DFT results

crystal & space group & system & method & remark & result & experiment \\
\hline
KLaHfBiO₆ & F4̄3m & same cell size and shape as KLaHfFeO₆ & vdW-DF-C09 & doubtful & DOS within ~0.2 eV of EF 0.416 states/eV per atom & - \\
AuAgCd₂ & Fm3̄m & - & PBEsol & - & DOS within ~0.2 eV of EF 0.246 states/eV per atom; mean carrier speed at the Fermi energy 14.60 10⁵ m/s; isotropic shear modulus μ (Hill approximation) 18.17 GPa; E_Hill 51.62 GPa; elastic stiffness coefficient c11 109.6 GPa; elastic stiffness coefficient c12 108.0 GPa & - \\
Si4C3Ge & P-43m & - & PBE+D3(BJ) & doubtful & DOS within ~0.2 eV of EF 0.107 states/eV per atom & - \\
FeTe & - & 2D slab & PBEsol & doubtful & DOS within ~0.2 eV of EF 0.477 states/eV per atom; spin polarization near the Fermi level -22.66 % & - \\
LiPtAgGa & F4̄3m & - & TPSS & - & DOS within ~0.2 eV of EF 0.325 states/eV per atom; mean carrier speed at the Fermi energy 9.963 10⁵ m/s & - \\
TiGe & P6₃/mmc & - & PBEsol & - & DOS within ~0.2 eV of EF 0.277 states/eV per atom; mean carrier speed at the Fermi energy 3.131 10⁵ m/s & - \\
YNbAs2Cl2 & P-6m2 & on the lattice of BiNbAs2Cl2 & PBE+D3(BJ) & - & DOS within ~0.2 eV of EF 0.739 states/eV per atom & - \\
YNiC₂ & Amm2 & - & r2SCAN & - & DOS within ~0.2 eV of EF 0.282 states/eV per atom; mean carrier speed at the Fermi energy 3.926 10⁵ m/s & - \\
Hf₂Mo₂CN & Cmmm & - & WC & - & DOS within ~0.2 eV of EF 0.599 states/eV per atom & - \\
KSn₂PCl₆ & P4/mmm & same cell size and shape as RbSn₂PCl₆ & PBEsol & - & DOS within ~0.2 eV of EF 1.381 states/eV per atom & - \\
Ta2Nb2Si3Ge & Pm & +0.75% biaxial strain in the (001) plane & PBEsol & - & DOS within ~0.2 eV of EF 0.419 states/eV per atom; elastic strain energy 1.044 meV atom⁻¹; avg. in-plane stress (+ = tension) 1.315 GPa & - \\
HfS₂ & P6₃/mmc & - & LDA (VWN) & doubtful & DOS within ~0.2 eV of EF 0.151 states/eV per atom & - \\
IrAl₃ & R3̄m & ε = -2.4% along [11̄00], all other strain components zero & LDA & - & DOS within ~0.2 eV of EF 0.378 states/eV per atom & - \\
Ti₂W₃Cu & C2 & under 3 GPa pressure & PBEsol & - & DOS within ~0.2 eV of EF 1.034 states/eV per atom & - \\
Co₃Fe & Pm3̄m & - & PBE & - & DOS within ~0.2 eV of EF 1.023 states/eV per atom; mean carrier speed at the Fermi energy 3.395 10⁵ m/s; spin polarization near the Fermi level -64.69 %; isotropic shear modulus μ (Hill approximation) 86.23 GPa; E_Hill 226.4 GPa; elastic stiffness coefficient c11 264.3 GPa & - \\
Cu₅Ni & P6̄m2 & - & r2SCAN & - & DOS within ~0.2 eV of EF 0.431 states/eV per atom & - \\
CuSn3O4 & - & sheet, +1.5% uniaxial strain in its plane, at right angles to a shortest lattice vector & PBEsol & - & DOS within ~0.2 eV of EF 0.215 states/eV per atom; spin polarization near the Fermi level 12.94 %; maximum spin magnetic moment on a single atom 0.276 μ_B; elastic strain energy 1.659 meV atom⁻¹; uniaxial stress (tension positive) 1.111 N/m & - \\
Ni₆TaGeSi & P6̄ & same cell size and shape as Pt₆TaGeSi & PBEsol & - & DOS within ~0.2 eV of EF 0.518 states/eV per atom & - \\
orthorhombic NiGe & Pnma & (010) biaxial strain, ε = -2% & LDA & - & DOS within ~0.2 eV of EF 0.304 states/eV per atom & - \\
CsCl-type CoFe & - & (001) biaxial strain, ε = -2.4% & PBEsol & - & DOS within ~0.2 eV of EF 0.790 states/eV per atom; mean carrier speed at the Fermi energy 3.564 10⁵ m/s; spin polarization near the Fermi level -62.26 %; maximum spin magnetic moment on a single atom 2.658 μ_B; avg. in-plane stress (+ = tension) -5.638 GPa & unstrained CoFe (Pm-3m): ordered moment 2.9 μB (for Fe, ordered alloy, neutron diffraction and magnetometer) \\
WMoGe₂Si₂ & C2/m & +1.5% (010) biaxial strain, out-of-plane dimension fixed & PBE & - & DOS within ~0.2 eV of EF 0.172 states/eV per atom & - \\
HfSnP₂I₂ & Pm & (100) biaxial strain, ε = -1% & PBE+D3(BJ) & - & DOS within ~0.2 eV of EF 0.324 states/eV per atom; elastic strain energy 1.364 meV atom⁻¹; avg. in-plane stress (+ = tension) -0.775 GPa & - \\
Mo₂HfCN₂ & I4/mmm & - & PBEsol & - & DOS within ~0.2 eV of EF 0.575 states/eV per atom & - \\
ZrTaC₂ & Pmm2 & - & PBE & - & DOS within ~0.2 eV of EF 0.668 states/eV per atom; mean carrier speed at the Fermi energy 3.162 10⁵ m/s & - \\